Simulation summary

* monoclinic zirconium oxide in P2_1/c, Ta_Zr: r²SCAN with HSE06 band edges unpaired-spin count for q = -1 2